Simulation summary

Calculations on Ga4AlAsP4 (Imm2) (+2.25% shear strain between [100] and [010]) with GGA-PBEsol yield a directionally averaged hole effective mass (harmonic mean) of 0.218 m_0, an E(ε) − E(0) of 1.134 meV per atom and a tangential stress of 0.780 GPa. Calculations on Br4Li2Mg (No. 65) with PBEsol+D3(BJ) (remark: doubtful) yield a directionally averaged hole effective mass (harmonic mean) of 0.981 m_0. With LDA, we obtain for As2C2F12N2Te4 (No. 14) (pressure: 8 GPa) (remark: doubtful) a directionally averaged hole effective mass (harmonic mean) of 1.218 m_0. With rVV10, we obtain for C10H12O8 (No. 2) (pressure: 6 GPa) a directionally averaged hole effective mass (harmonic mean) of 3.249 m_0. With r²SCAN, we obtain for CdH10K6Zn (No. 121) (-2% biaxial strain parallel to (001)) a directionally averaged hole effective mass (harmonic mean) of 2.155 m_0, an E(ε) − E(0) of 1.642 meV per atom and a mean in-plane normal stress in the tension-positive convention of -0.638 GPa. With GGA-PBEsol, we obtain for CaCu2SiTe3S (Pc) (remark: doubtful) a directionally averaged hole effective mass (harmonic mean) of 0.360 m_0. Calculations on HfO2 (Pbca) with vdW-DF3-opt1 yield a directionally averaged hole effective mass (harmonic mean) of 1.699 m_0. Calculations on K3O4Sb (No. 218) (-3% biaxial strain parallel to (001)) with GGA-PBEsol (remark: doubtful) yield a directionally averaged hole effective mass (harmonic mean) of 4.820 m_0. With GGA-PBEsol, we obtain for CsIO6Pt (No. 149) (remark: doubtful) a directionally averaged hole effective mass (harmonic mean) of 6.415 m_0. With mBEEF, we obtain for θ-Al2O3 (C2/m) (+3.38% shear strain between [100] and [010]) a directionally averaged hole effective mass (harmonic mean) of 4.538 m_0, an E(ε) − E(0) of 4.582 meV per atom and a tangential stress of 4.632 GPa. Calculations on C6Cl3F3 (C2/c) with rev-vdW-DF2 (remark: doubtful) yield a directionally averaged hole effective mass (harmonic mean) of 6.141 m_0. With r²SCAN, we obtain for monoclinic aluminum niobate (uniaxially strained by +1.5% along [010], zero transverse strain) (remark: doubtful) a directionally averaged hole effective mass (harmonic mean) of 3.080 m_0. Calculations on boron phosphide (BP) (No. 194) (-0.75% biaxial strain parallel to (0001)) with HLE17 yield a directionally averaged hole effective mass (harmonic mean) of 0.507 m_0. With HSE, we obtain for calcium stannate (CaSnO3) (No. 148) (-4.5% (0001) biaxial strain, out-of-plane dimension fixed) (remark: doubtful) a directionally averaged hole effective mass (harmonic mean) of 2.106 m_0. Calculations on bismuth dioxide (BiO2) (No. 15) (+3% biaxial strain parallel to (100)) with GGA-PBEsol yield a directionally averaged hole effective mass (harmonic mean) of 1.844 m_0 and a mean in-plane normal stress in the tension-positive convention of 4.846 GPa. With GGA-PBEsol, we obtain for Cd3MgS6Zn2 (No. 156) (-1% biaxial strain parallel to (11-20)) a directionally averaged hole effective mass (harmonic mean) of 0.494 m_0, an E(ε) − E(0) of 1.484 meV per atom and a mean in-plane normal stress in the tension-positive convention of -0.934 GPa. Calculations on Cs3SbO4 (Imm2) with BEEF-vdW (remark: doubtful) yield a directionally averaged hole effective mass (harmonic mean) of 6.136 m_0. With r²SCAN+D3(BJ), we obtain for C2H6Br5SeTa (No. 36) a directionally averaged hole effective mass (harmonic mean) of 2.361 m_0. With HSE12s, we obtain for HfLaNbO6 (No. 149) (remark: doubtful) a directionally averaged hole effective mass (harmonic mean) of 1.929 m_0. With GGA-PBEsol, we obtain for Be2SSe (I-42d) (-2% biaxial strain in the (100) plane) a directionally averaged hole effective mass (harmonic mean) of 0.411 m_0, an E(ε) − E(0) of 6.742 meV per atom and a mean in-plane normal stress in the tension-positive convention of -3.370 GPa. With r²SCAN+D3(BJ), we obtain for C6H7NO3 (No. 11) (pressure: 3 GPa) (remark: doubtful) a directionally averaged hole effective mass (harmonic mean) of 2.023 m_0. Calculations on AsKNaRb (No. 186) with r²SCAN yield a directionally averaged hole effective mass (harmonic mean) of 0.962 m_0 and a 50th-percentile optical transition energy of 3.037 eV. With GGA-PBEsol, we obtain for C8Si5Ti3 (No. 156) (remark: doubtful) a directionally averaged hole effective mass (harmonic mean) of 0.880 m_0. Calculations on Cd3GeS3Te (No. 38) (-4.5% (001) biaxial strain, out-of-plane dimension fixed) with HLE17 yield a directionally averaged hole effective mass (harmonic mean) of 0.639 m_0.